Calculated properties

- MoW3Se7Te (P3m1): SCAN (remark: doubtful: it includes the strain energy of another functional's geometry) formation energy -0.50 eV/atom